{"formula": "Rh-Ir compound Rh3Ir5", "sg": "I-4m2", "xc": "hybrid DFT (HSE06)", "density of states within about 0.2 eV of the Fermi level [states/eV per atom]": 0.690}
{"formula": "RbCs2AsF6", "sg": "Fm-3m", "xc": "PET-MAD-S 1.6 (machine-learned potential)", "volume [Å³/atom]": 20.9}
{"formula": "Rh2Pt5", "sg": "C2/m", "case": "+2% uniaxial strain along [100]", "xc": "DFT (PBEsol)", "density of states within about 0.2 eV of the Fermi level [states/eV per atom]": 1.820, "energy relative to the unstrained cell [meV/atom]": 3.935, "uniaxial stress, positive in tension [GPa]": 4.268}
{"formula": "Fe-Pt-Pd compound FePt6Pd", "sg": "Pmm2", "case": "lattice fixed to that of FeCo6Pd", "xc": "optB88-vdW", "density of states within about 0.2 eV of the Fermi level [states/eV per atom]": 1.121, "spin polarisation near the Fermi level [%]": -1.77, "largest spin moment on one atom [μB]": 2.502}
{"formula": "W3MoS7Te", "sg": "P3m1", "xc": "GFN1-xTB (tight binding)", "remark": "doubtful: it relaxed to a cell whose proportions differ from the given one's by over 8%", "volume [Å³/atom]": 17.4}
{"formula": "potassium hafnium ruthenium oxide (K2HfRuO6)", "sg": "Fm-3m", "xc": "DFT (PBEsol)", "remark": "doubtful", "shear modulus (Hill average) [GPa]": 107.2, "Young's modulus (Hill average) [GPa]": 267.7, "elastic constant C11 [GPa]": 393.0, "elastic constant C12 [GPa]": 69.86, "elastic constant C44 [GPa]": 80.97, "Poisson's ratio (Hill average)": 0.249}
{"formula": "GaBP2", "sg": "P3m1", "case": "-0.8% (11-20) biaxial strain", "xc": "evGW0@r2SCAN", "theoretical band gap [eV]": 0.84}
{"formula": "Mn-Zn-Ga compound Mn5ZnGa4", "sg": "P4/mmm", "case": "+1.6% (001) biaxial strain", "xc": "DFT (PBEsol)", "strain normal to the (001) plane [%]": -2.123}